Relaxed structures from a DFT study of Pt on Si's site at the Frank partial of vacancy type in Si (Fd-3m)

They can include metastable forms and reference structures, such as a clean host or a free molecule. Learned potentials proposed many of the starting structures, and made any amorphous part.

The defect in the dipole's cell (PtSi615), relaxed in r2SCAN:
616
Lattice="21.269 -20.057 -2.2998 19.0102 20.057 1.6686 0 0 15.3992" pbc="T T T"
Si 31.856 -7.047 -0.553
Si 34.034 -6.046 -0.583
Si 34.048 -3.652 -0.611
Si 29.589 -3.131 -0.61
Si 36.284 -2.794 -0.619
Si 22.999 -13.385 -0.361
Si 23.028 -11.031 -0.365
Si 29.705 -10.592 -0.444
Si 25.255 -10.155 -0.393
Si 25.288 -7.794 -0.392
Si 20.737 -7.295 -0.356
Si 27.477 -6.784 -0.431
Si 27.506 -4.404 -0.418
Si 22.927 -4.207 -0.358
Si 18.594 -1.126 -0.36
Si 18.445 -17.286 -0.341
Si 20.717 -16.53 -0.348
Si 20.745 -14.178 -0.343
Si 16.191 -13.328 -0.307
Si 16.206 -10.964 -0.299
Si 18.485 -10.342 -0.331
Si 18.5 -8.023 -0.337
Si 14.027 -6.882 -0.298
Si 20.728 -4.987 -0.35
Si 14.041 -4.547 -0.331
Si 16.345 -4.165 -0.343
Si 22.749 -1.928 -0.285
Si 11.778 -9.719 -0.206
Si 11.739 -7.33 -0.172
Si 24.856 -1.105 -0.214
Si 7.388 -6.047 -0.098
Si 7.409 -3.633 -0.05
Si 9.674 -2.881 -0.051
Si 24.83 1.161 -0.116
Si 2.823 -0.396 0.041
Si 27.109 1.388 0.042
Si 7.315 0.435 0.129
Si 9.553 -0.345 0.241
Si 30.735 0.363 1.079
Si 32.969 -0.427 1.191
Si 30.732 -3.88 1.322
Si 32.914 -2.864 1.311
Si 13.183 -1.365 1.277
Si 39.71 -0.396 1.302
Si 37.463 0.385 1.279
Si 30.717 -6.312 1.374
Si 15.46 -1.129 1.437
Si 30.622 2.903 1.364
Si 32.892 3.651 1.361
Si 32.927 6.07 1.4
Si 26.368 -13.255 1.538
Si 26.394 -10.877 1.527
Si 28.571 -9.873 1.488
Si 28.611 -7.482 1.482
Si 24.123 -7.131 1.541
Si 26.309 -3.85 1.533
Si 15.432 1.138 1.536
Si 28.565 7.347 1.474
Si 28.544 9.734 1.5
Si 24.224 10.982 1.545
Si 21.865 -17.297 1.574
Si 24.122 -16.494 1.567
Si 17.324 -14.131 1.61
Si 24.142 -14.129 1.56
Si 19.6 -13.426 1.587
Si 19.627 -11.086 1.589
Si 21.879 -10.314 1.565
Si 15.119 -10.099 1.634
Si 21.898 -7.981 1.564
Si 15.113 -7.753 1.622
Si 17.401 -7.242 1.591
Si 17.42 -4.943 1.582
Si 24.121 -4.803 1.557
Si 19.637 -4.222 1.579
Si 12.974 -3.653 1.592
Si 19.605 -1.915 1.573
Si 21.745 -1.14 1.636
Si 17.539 1.967 1.613
Si 26.254 4.569 1.644
Si 26.276 6.902 1.603
Si 24.133 13.341 1.604
Si 12.847 -10.652 1.703
Si 26.063 -1.563 1.717
Si 21.693 1.161 1.688
Si 17.362 4.248 1.69
Si 23.948 4.195 1.661
Si 12.769 4.423 1.744
Si 19.56 5.048 1.686
Si 19.549 7.365 1.709
Si 14.978 7.808 1.724
Si 21.792 8.107 1.683
Si 15.001 10.164 1.726
Si 21.982 10.453 1.699
Si 17.23 11.029 1.733
Si 17.272 13.376 1.694
Si 19.542 14.123 1.668
Si 19.58 16.496 1.686
Si 21.845 17.273 1.658
Si 8.429 -7.001 1.813
Si 10.671 -6.37 1.78
Si 10.671 -3.95 1.832
Si 23.835 1.925 1.788
Si 12.791 6.8 1.76
Si 10.552 10.604 1.772
Si 3.982 -3.577 1.903
Si 6.253 -2.815 1.893
Si 3.996 2.792 1.943
Si 10.69 3.148 1.936
Si 6.229 3.658 1.935
Si 6.237 6.054 1.911
Si 8.413 7.059 1.881
Si 6.198 -0.398 2.026
Si 27.68 0.138 2.025
Si 3.962 0.396 1.977
Si 10.568 0.682 2.224
Si 29.717 -0.665 2.947
Si 12.606 -0.119 3.145
Si 34.086 0.401 3.142
Si 34.047 -3.651 3.24
Si 29.589 -3.132 3.24
Si 36.283 -2.793 3.231
Si 36.321 -0.399 3.192
Si 31.854 -7.047 3.299
Si 34.033 -6.046 3.268
Si 34.035 2.815 3.269
Si 36.306 3.561 3.259
Si 29.625 3.969 3.331
Si 31.875 7.017 3.341
Si 29.704 -10.592 3.408
Si 27.478 -6.786 3.42
Si 27.508 -4.406 3.433
Si 16.453 -1.897 3.382
Si 29.631 6.389 3.376
Si 27.481 10.667 3.449
Si 18.446 -17.287 3.508
Si 20.717 -16.53 3.501
Si 20.746 -14.178 3.507
Si 22.999 -13.385 3.488
Si 16.191 -13.327 3.543
Si 23.03 -11.032 3.484
Si 18.487 -10.343 3.519
Si 25.256 -10.155 3.458
Si 18.501 -8.023 3.513
Si 25.289 -7.794 3.458
Si 20.738 -7.295 3.494
Si 20.729 -4.987 3.5
Si 14.04 -4.548 3.519
Si 16.344 -4.167 3.507
Si 22.928 -4.208 3.492
Si 18.593 -1.129 3.488
Si 18.541 1.172 3.54
Si 14.219 1.585 3.455
Si 25.19 7.774 3.533
Si 25.214 10.117 3.51
Pt 20.545 10.987 3.457
Si 22.97 14.104 3.537
Si 16.206 -10.964 3.551
Si 11.776 -9.719 3.648
Si 14.026 -6.883 3.553
Si 22.749 -1.928 3.564
Si 24.856 -1.104 3.638
Si 20.681 1.949 3.603
Si 27.321 3.675 3.571
Si 13.967 3.87 3.645
Si 20.65 4.256 3.597
Si 16.153 4.825 3.623
Si 22.87 4.967 3.585
Si 16.139 7.151 3.644
Si 22.9 7.265 3.567
Si 18.351 8.036 3.628
Si 13.9 13.262 3.64
Si 20.722 13.302 3.572
Si 16.129 14.131 3.618
Si 16.156 16.492 3.607
Si 18.418 17.28 3.596
Si 11.738 -7.33 3.68
Si 24.831 1.162 3.735
Si 11.656 7.495 3.697
Si 11.683 9.886 3.692
Si 18.29 10.38 3.744
Si 13.857 10.885 3.657
Si 7.372 -6.058 3.755
Si 7.401 -3.641 3.801
Si 9.668 -2.887 3.798
Si 9.552 6.325 3.805
Si 2.822 -0.399 3.887
Si 0.577 0.381 3.865
Si 27.109 1.388 3.892
Si 7.365 2.872 3.863
Si 9.544 3.893 3.854
Si 7.313 0.434 3.977
Si 9.55 -0.349 4.09
Si 30.736 0.364 4.929
Si 32.97 -0.427 5.041
Si 13.179 -1.368 5.128
Si 39.711 -0.4 5.146
Si 37.464 0.384 5.128
Si 30.717 -6.312 5.225
Si 30.732 -3.88 5.173
Si 32.914 -2.863 5.162
Si 30.622 2.903 5.215
Si 32.892 3.651 5.211
Si 28.571 -9.873 5.341
Si 28.611 -7.482 5.333
Si 15.456 -1.135 5.287
Si 32.927 6.07 5.25
Si 28.562 7.348 5.326
Si 21.865 -17.297 5.423
Si 24.121 -16.495 5.417
Si 24.142 -14.13 5.41
Si 19.601 -13.427 5.437
Si 26.368 -13.255 5.389
Si 19.629 -11.087 5.438
Si 26.394 -10.877 5.378
Si 21.88 -10.314 5.414
Si 21.899 -7.981 5.414
Si 17.401 -7.242 5.44
Si 24.123 -7.131 5.39
Si 17.42 -4.943 5.432
Si 24.121 -4.803 5.407
Si 19.636 -4.221 5.428
Si 26.309 -3.85 5.383
Si 12.97 -3.656 5.442
Si 19.605 -1.915 5.422
Si 15.428 1.13 5.385
Si 28.542 9.735 5.358
Si 21.778 10.408 5.36
Si 24.078 10.976 5.419
Si 17.325 -14.131 5.459
Si 15.119 -10.099 5.484
Si 15.113 -7.754 5.472
Si 21.745 -1.14 5.485
Si 21.693 1.161 5.536
Si 17.534 1.955 5.461
Si 17.352 4.234 5.534
Si 23.946 4.196 5.51
Si 26.253 4.57 5.494
Si 19.551 5.018 5.524
Si 26.273 6.903 5.453
Si 19.528 7.325 5.523
Si 21.761 8.069 5.458
Si 24.11 13.336 5.458
Si 17.26 13.38 5.543
Si 19.539 14.12 5.482
Si 19.574 16.492 5.501
Si 21.841 17.269 5.501
Si 12.847 -10.652 5.554
Si 10.666 -6.373 5.63
Si 26.063 -1.563 5.568
Si 23.835 1.926 5.64
Si 12.765 4.42 5.595
Si 12.783 6.796 5.614
Si 14.966 7.803 5.578
Si 14.925 10.159 5.613
Si 10.552 10.604 5.627
Si 17.112 11.035 5.612
Si 8.423 -7.002 5.663
Si 10.666 -3.954 5.681
Si 6.252 -2.809 5.742
Si 8.413 7.059 5.732
Si 3.982 -3.563 5.753
Si 3.96 0.397 5.824
Si 3.995 2.793 5.791
Si 10.687 3.145 5.786
Si 6.229 3.658 5.785
Si 6.237 6.054 5.761
Si 6.198 -0.395 5.876
Si 27.68 0.138 5.876
Si 10.566 0.68 6.074
Si 29.717 -0.665 6.798
Si 36.323 -0.398 7.043
Si 12.604 -0.119 6.995
Si 34.086 0.401 6.992
Si 34.033 -6.043 7.122
Si 34.048 -3.649 7.092
Si 29.589 -3.131 7.091
Si 36.285 -2.79 7.083
Si 34.035 2.815 7.119
Si 36.306 3.561 7.108
Si 31.854 -7.046 7.152
Si 16.452 -1.898 7.232
Si 29.624 3.97 7.181
Si 29.63 6.389 7.226
Si 31.874 7.016 7.191
Si 22.999 -13.386 7.338
Si 23.029 -11.032 7.335
Si 29.697 -10.592 7.267
Si 25.254 -10.155 7.308
Si 25.288 -7.794 7.308
Si 20.738 -7.295 7.343
Si 27.477 -6.785 7.27
Si 20.729 -4.987 7.35
Si 27.507 -4.405 7.284
Si 22.927 -4.207 7.341
Si 18.593 -1.13 7.338
Si 14.219 1.585 7.305
Si 27.45 10.668 7.29
Si 18.444 -17.283 7.359
Si 20.717 -16.532 7.352
Si 20.746 -14.179 7.357
Si 16.192 -13.328 7.393
Si 16.211 -10.965 7.398
Si 18.489 -10.343 7.367
Si 18.501 -8.023 7.362
Si 14.025 -6.884 7.402
Si 14.039 -4.549 7.369
Si 16.344 -4.168 7.356
Si 22.748 -1.928 7.414
Si 18.54 1.171 7.389
Si 27.32 3.676 7.421
Si 20.645 4.253 7.443
Si 22.858 4.988 7.42
Si 22.876 7.296 7.403
Si 25.174 7.778 7.375
Si 25.171 10.119 7.351
Si 20.641 11.093 7.353
Si 20.682 13.427 7.421
Si 22.963 14.13 7.39
Si 18.422 17.272 7.436
Si 11.766 -9.719 7.492
Si 11.736 -7.331 7.529
Si 24.855 -1.105 7.488
Si 20.681 1.946 7.452
Si 13.969 3.871 7.494
Si 16.158 4.823 7.471
Si 16.149 7.15 7.489
Si 18.375 8 7.462
Si 18.38 10.33 7.46
Si 13.823 10.888 7.538
Si 13.897 13.265 7.495
Si 16.128 14.138 7.47
Si 16.156 16.497 7.458
Si 7.364 -6.059 7.604
Si 9.666 -2.889 7.648
Si 24.83 1.161 7.585
Si 11.652 7.495 7.553
Si 11.661 9.885 7.562
Si 7.397 -3.64 7.65
Si 2.824 -0.39 7.739
Si 0.576 0.38 7.713
Si 27.108 1.388 7.743
Si 7.364 2.873 7.714
Si 9.543 3.893 7.705
Si 9.55 6.325 7.658
Si 7.313 0.436 7.828
Si 9.549 -0.35 7.941
Si 30.736 0.364 8.779
Si 32.97 -0.426 8.892
Si 30.732 -3.879 9.023
Si 32.915 -2.862 9.013
Si 13.179 -1.367 8.978
Si 39.708 -0.389 9.002
Si 37.462 0.389 8.979
Si 30.715 -6.31 9.076
Si 15.456 -1.135 9.136
Si 30.622 2.903 9.064
Si 32.892 3.65 9.061
Si 32.927 6.069 9.099
Si 26.366 -13.255 9.24
Si 26.388 -10.877 9.23
Si 28.563 -9.873 9.193
Si 28.609 -7.481 9.183
Si 24.122 -7.13 9.241
Si 26.308 -3.849 9.234
Si 15.429 1.131 9.234
Si 28.555 7.35 9.172
Si 28.526 9.737 9.199
Si 21.864 -17.298 9.276
Si 24.12 -16.495 9.269
Si 17.325 -14.13 9.31
Si 24.141 -14.13 9.261
Si 19.601 -13.427 9.286
Si 19.628 -11.086 9.288
Si 21.879 -10.314 9.264
Si 15.122 -10.099 9.328
Si 21.898 -7.98 9.264
Si 15.114 -7.753 9.321
Si 17.402 -7.241 9.29
Si 17.42 -4.943 9.282
Si 24.12 -4.802 9.257
Si 19.637 -4.221 9.278
Si 12.97 -3.656 9.292
Si 19.605 -1.915 9.272
Si 21.745 -1.14 9.335
Si 17.536 1.954 9.311
Si 26.246 4.573 9.34
Si 26.263 6.907 9.299
Si 21.78 8.048 9.344
Si 21.794 10.362 9.307
Si 24.079 10.977 9.285
Si 24.098 13.338 9.309
Si 12.852 -10.652 9.394
Si 26.061 -1.562 9.419
Si 21.692 1.161 9.387
Si 17.354 4.233 9.385
Si 23.937 4.209 9.352
Si 12.771 4.424 9.444
Si 19.554 5.013 9.376
Si 19.541 7.319 9.38
Si 14.986 7.809 9.424
Si 15.015 10.168 9.428
Si 17.25 11.04 9.404
Si 17.279 13.391 9.387
Si 19.537 14.176 9.355
Si 19.569 16.526 9.365
Si 21.842 17.283 9.354
Si 8.421 -7.002 9.511
Si 10.665 -6.373 9.478
Si 10.666 -3.953 9.531
Si 23.831 1.935 9.483
Si 12.795 6.802 9.461
Si 10.54 10.605 9.49
Si 3.983 -3.558 9.603
Si 6.253 -2.806 9.593
Si 3.995 2.796 9.643
Si 10.691 3.148 9.636
Si 6.229 3.659 9.636
Si 6.236 6.055 9.613
Si 8.412 7.059 9.584
Si 6.199 -0.393 9.727
Si 27.679 0.139 9.726
Si 3.962 0.402 9.676
Si 10.567 0.682 9.923
Si 29.716 -0.664 10.647
Si 12.606 -0.117 10.845
Si 34.088 0.401 10.842
Si 34.05 -3.651 10.94
Si 29.588 -3.13 10.94
Si 36.288 -2.794 10.932
Si 36.324 -0.4 10.893
Si 31.858 -7.047 10.998
Si 34.037 -6.046 10.967
Si 34.036 2.815 10.969
Si 36.307 3.561 10.96
Si 29.622 3.97 11.028
Si 31.873 7.016 11.038
Si 29.707 -10.591 11.107
Si 27.476 -6.785 11.12
Si 27.507 -4.406 11.133
Si 16.453 -1.897 11.082
Si 29.627 6.389 11.073
Si 27.452 10.667 11.141
Si 18.446 -17.287 11.209
Si 20.717 -16.53 11.202
Si 20.745 -14.178 11.208
Si 22.998 -13.385 11.189
Si 16.191 -13.327 11.242
Si 16.206 -10.964 11.249
Si 23.026 -11.032 11.186
Si 18.486 -10.342 11.218
Si 25.251 -10.155 11.159
Si 18.5 -8.023 11.212
Si 25.287 -7.794 11.158
Si 20.738 -7.294 11.193
Si 20.728 -4.986 11.2
Si 14.041 -4.547 11.218
Si 16.345 -4.167 11.206
Si 22.927 -4.205 11.192
Si 18.593 -1.13 11.188
Si 18.541 1.17 11.241
Si 14.221 1.587 11.155
Si 25.178 7.774 11.232
Si 25.175 10.117 11.205
Si 22.966 14.136 11.246
Si 11.786 -9.72 11.333
Si 14.027 -6.882 11.25
Si 22.747 -1.925 11.265
Si 24.852 -1.096 11.337
Si 20.681 1.945 11.304
Si 27.316 3.678 11.268
Si 13.972 3.873 11.344
Si 20.648 4.252 11.298
Si 16.161 4.826 11.322
Si 22.865 4.973 11.284
Si 16.157 7.153 11.34
Si 22.887 7.271 11.27
Si 18.385 8 11.316
Si 18.404 10.332 11.327
Si 20.66 11.098 11.268
Si 13.909 13.264 11.341
Si 20.687 13.433 11.275
Si 16.139 14.131 11.318
Si 16.16 16.495 11.307
Si 18.419 17.291 11.295
Si 11.74 -7.331 11.376
Si 24.825 1.173 11.434
Si 11.663 7.497 11.399
Si 11.7 9.887 11.397
Si 13.885 10.887 11.363
Si 7.37 -6.057 11.454
Si 7.4 -3.638 11.5
Si 9.668 -2.887 11.498
Si 9.556 6.327 11.506
Si 2.825 -0.389 11.589
Si 0.576 0.379 11.569
Si 27.105 1.39 11.591
Si 7.366 2.875 11.564
Si 9.546 3.895 11.554
Si 7.315 0.438 11.678
Si 9.551 -0.347 11.791
Si 30.735 0.364 12.628
Si 32.969 -0.427 12.741
Si 13.181 -1.364 12.828
Si 37.465 0.383 12.83
Si 30.717 -6.312 12.923
Si 30.732 -3.88 12.871
Si 32.914 -2.863 12.86
Si 39.712 -0.402 12.858
Si 30.621 2.904 12.912
Si 32.891 3.651 12.909
Si 32.926 6.07 12.948
Si 28.57 -9.873 13.037
Si 28.611 -7.482 13.031
Si 15.459 -1.132 12.987
Si 28.561 7.347 13.022
Si 28.556 9.734 13.034
Si 21.865 -17.296 13.124
Si 24.122 -16.494 13.118
Si 24.142 -14.129 13.11
Si 19.6 -13.426 13.136
Si 26.367 -13.255 13.088
Si 19.626 -11.086 13.138
Si 26.393 -10.877 13.076
Si 21.877 -10.314 13.114
Si 21.897 -7.98 13.114
Si 17.401 -7.241 13.14
Si 24.122 -7.131 13.09
Si 17.42 -4.942 13.132
Si 24.12 -4.802 13.106
Si 19.637 -4.22 13.128
Si 26.307 -3.848 13.081
Si 12.973 -3.653 13.142
Si 19.605 -1.913 13.123
Si 15.431 1.133 13.085
Si 24.096 10.978 13.144
Si 17.324 -14.131 13.159
Si 12.847 -10.652 13.249
Si 15.119 -10.099 13.181
Si 15.113 -7.753 13.171
Si 21.745 -1.136 13.187
Si 21.692 1.165 13.241
Si 17.537 1.957 13.162
Si 17.357 4.236 13.237
Si 23.94 4.209 13.217
Si 26.25 4.57 13.192
Si 19.557 5.017 13.229
Si 26.27 6.902 13.151
Si 19.547 7.323 13.239
Si 21.788 8.047 13.206
Si 21.811 10.362 13.205
Si 24.106 13.339 13.16
Si 17.285 13.391 13.242
Si 19.543 14.178 13.209
Si 19.572 16.527 13.217
Si 21.844 17.284 13.206
Si 10.673 -6.368 13.326
Si 26.061 -1.561 13.264
Si 23.832 1.935 13.343
Si 12.774 4.427 13.294
Si 12.801 6.804 13.311
Si 14.993 7.812 13.276
Si 15.031 10.171 13.284
Si 10.557 10.604 13.323
Si 17.269 11.041 13.274
Si 8.434 -7.001 13.357
Si 10.671 -3.949 13.381
Si 6.257 -2.805 13.444
Si 8.413 7.059 13.431
Si 3.988 -3.559 13.453
Si 3.962 0.399 13.528
Si 3.996 2.794 13.494
Si 10.693 3.15 13.485
Si 6.23 3.659 13.486
Si 6.237 6.055 13.461
Si 6.201 -0.392 13.576
Si 27.68 0.139 13.574
Si 10.569 0.684 13.773
Si 29.716 -0.664 14.496
Si 36.321 -0.4 14.742
Si 12.607 -0.115 14.695
Si 34.086 0.401 14.691
Si 34.034 2.815 14.818
Si 36.306 3.561 14.808
Si 16.454 -1.895 14.933
Si 29.625 3.969 14.879
Si 29.632 6.388 14.924
Si 31.875 7.016 14.889
Si 14.222 1.589 15.005
Si 25.252 10.111 15.018
Si 27.506 10.667 14.971
Si 18.542 1.175 15.092
Si 27.321 3.676 15.119
Si 22.865 4.99 15.147
Si 22.887 7.296 15.139
Si 25.187 7.773 15.083
Si 20.698 13.431 15.125
Si 22.976 14.136 15.098
Si 20.681 1.956 15.157
Si 13.974 3.875 15.195
Si 20.648 4.265 15.157
Si 16.164 4.83 15.173
Si 16.16 7.157 15.194
Si 11.659 7.496 15.246
Si 18.39 8.008 15.174
Si 11.691 9.886 15.241
Si 18.423 10.338 15.211
Si 13.87 10.887 15.204
Si 20.693 11.099 15.18
Si 13.905 13.262 15.19
Si 16.136 14.129 15.169
Si 16.16 16.491 15.158
Si 18.425 17.269 15.155
Si 0.578 0.381 15.418
Si 7.366 2.873 15.414
Si 9.545 3.894 15.403
Si 9.554 6.326 15.354
